crystal, symmetry, system, functional, remark, result
"silicon-doped HfO2, antipolar orthorhombic phase (Pbca), dopant concentration 6.25% of cation sites", -, "ε_xx = ε_yy = -3% referred to the polar phase's (111) plane, this phase's own lowest-energy orientation, one SQS realization, Hf30Si2O64", r2SCAN+rVV10, -, volume per cation site 31.67 Å³; mean in-plane stress (positive if tensile) -10.3 GPa
"nitrogen-doped TiO2 (anatase) with oxygen vacancies (O sites per 16 f.u.: 2 substituted, 1 empty)", -, "lowest arrangement found, stress-free, space group Pm, the ideal anatase cell's axes a ≤ b, single domain at 0 K and fixed strain", GGA-PBEsol, the same calculation in r2SCAN+rVV10 missed its lab check, mean static permittivity 44.1; static permittivity along a 46.5; static permittivity along b 58.5; static permittivity along c 27.3
a-InGaZnO4 obtained at a quenching rate of 270 K ps⁻¹, -, "O atom (bonded to 2 In and 1 Zn at 1.93 to 2.05 Å), melt-quench model no. 8, without defects", LAK on r2SCAN geometries, such values missed their lab check; a learned potential made the glass, quadrupole coupling C_Q of ¹⁷O 4.01 MHz
"initially bare Al(110), after adsorbing 4.4 Cl per nm²", -, 0.90 nm² cell, r2SCAN+rVV10, from a provisional projection, mean ICOHP of the intact back bonds to Al before the modification (surface Al bonded to 1 Cl of the added atoms) -2.21 eV; mean ICOHP of the intact back bonds to Al after the modification (surface Al bonded to 1 Cl of the added atoms) -2.01 eV
wurtzite gallium nitride, No. 186, "B atom occupying a Ga lattice site, charge 0, C3v symmetry, local vibrational mode: the 2nd highest of 4, degenerate", r²SCAN, may lie within the host's longitudinal optical band, "share of the mode's kinetic energy (on the defect's B) 0.34; share of the mode's kinetic energy (on an N 1.66 Å from the defect's B, the higher in share of 2 such) 0.12; share of the mode's kinetic energy (on an N 1.66 Å from the defect's B, the lower in share of 2 such) 0.12; share of the mode's kinetic energy (on an N 1.68 Å from the defect's B) 0.09; angle of the motion from the c axis (for the defect's B) 54 degrees"
N on S's site beside N on S's site in the same plane in free-standing monolayer 2H-WS2, -, -, dielectric-dependent range-separated hybrid r2SCAN, a charge is only barely stable; such values missed their lab check, transition level above valence band (+1/0) 0.08 eV; transition level below conduction band (+1/0) 2.84 eV; transition level relative to the vacuum level (+1/0) -6.35 eV
elementary step N2H4* → NH2NH* + H* on F-covered Mo(110) with 10.7 preadsorbed F atoms per nm², -, simulation cell of 1.12 nm² in the surface plane, harmonic transition-state theory on RPBE//rev-vdW-DF2, "the layer has a lower arrangement that the search missed; the layer rearranges into a higher form than its reference, and a lower one may exist; any barrier to entering the layer is left out", "log10 of the reaction probability per collision from the gas (300 °C, if the layer doesn't block it) -4.0"
diamond cubic Si, Fd-3m, "vacancy of Si next to interstitial Cl, in its lowest form at each charge", r²SCAN, the spin is unsure, transition level above valence band (+1/0) 0.47 eV; pressure coefficient of the transition level's height above the valence band (+1/0) 8 meV/GPa; pressure coefficient of the transition level's depth below the conduction band (+1/0) -25 meV/GPa
diffusion of the Co vacancy along the coincidence interface of B20 CoSi(001) with TiN(001), -, "4:9 surface unit cells, twist angle 0°, in-plane strain in TiN of -2.4% and -2.4%", RPBE, the same calculation in r2SCAN missed its lab check; an idealized interface; not relaxed in its magnetic state; the saddle's electronic state is unsure; the interface was relaxed in a higher electronic state, "migration barrier in the easiest direction minus the bulk's -1.17 eV; migration barrier in the easiest direction minus the bulk's, plus the segregation energy -1.26 eV"
otherwise hydrogen-terminated 4H-SiC(000-1) surface, -, "reaction SiH2Cl* + H* → SiH2* + HCl(g) (elimination from an adsorbed fragment; the group's Cl leaves with the other site's H, and its Si atom bonds to that site) at two neighbouring top atoms (C-SiH2Cl and C-H), periodic cell with a 0.98 nm² cross section", r2SCAN+rVV10, -, "change in the cell's outward dipole (at the transition state, from the surface before the step) -0.61 e Å; change in the cell's outward dipole (after the step, with any gaseous product gone, from the surface before the step) 0.15 e Å"
gas-phase dissociation NMe2 → NMe + CH3, -, parent molecule: dimethylaminyl radical, PBE0-D3(BJ)//ωB97X-D3(BJ), not checked against measurements, bond dissociation energy at 0 K 3.05 eV
a free-standing (100) film of 8 cation layers cut from tetragonal (P42/nmc) Hf0.5Zr0.5O2, -, "indexed on a 3.6 × 3.6 × 5.2 Å cell, Hf and Zr in alternate planes, with 1 × (O replaced by NH) on each face per 37 Å² cell", r2SCAN+rVV10, "not checked against measurements; the film left that phase as it relaxed, and what it became depends on the search; rough, as the bare film leaves this phase", "energy change from the bare film (per O replaced by NH, taking up NH3 and giving off H2O, negative if favorable) 1.197 eV"
single-silanol-terminated (101) surface of α-cristobalite SiO2 with a hydroxyl density of 4.9 nm⁻², -, "etch step (*O)3GeF + HCl(g) → (*O)2GeClF + *OH (HCl breaking the Ge-O back bond; Ge in place of the reacting Si atom), periodic slab with a lateral area of 1.63 nm²", r2SCAN+rVV10, -, zero-point correction to the activation barrier (from the adsorbed state) 0.01 eV; zero-point correction to the transition-state energy (relative to the separated reactants) 0.06 eV; zero-point correction to the adsorption energy before reaction 0.04 eV; zero-point correction to the reaction energy (from the separated reactants to the product) 0.13 eV
amorphous phase of In-Ga-Zn-O with 1:1:2 cation stoichiometry, -, "O atom (bonded to 1 In, 1 Ga and 2 Zn at 2.02 to 2.11 Å), melt-quench model no. 4, without defects", r2SCAN with semicore states, "such values missed their lab check; a learned potential made the glass; the sign means little, as η is near 1", quadrupole coupling C_Q of ¹⁷O 3.58 MHz
bare tungsten(110), -, "triethylaluminium adsorbed on a full inhibitor layer of aniline (bound by aniline → C6H6N* + ½ H2; 2.0 per nm²), less one molecule per cell,, 1.48 nm² slab cell, gas phase at 10 Pa", transition-state theory on optB88-vdW//r2SCAN+rVV10, not checked against measurements; with estimated vibrations, "log10 of the equilibrium fractional coverage by the intact molecule, ignoring reactions (250 °C) 0.0"
"bare tetragonal W2N(001), of the β-Mo2N type", -, "H2 adsorbed, 1.46 nm² slab cell, gas phase at 10 Pa", transition-state theory on rev-vdW-DF2//r2SCAN+rVV10, not checked against measurements; its electronic state is in doubt; the adsorbed molecule has a nearly broken bond; the slab has a lower form, "log10 of the equilibrium fractional coverage by the intact molecule, ignoring reactions (250 °C) -4.6"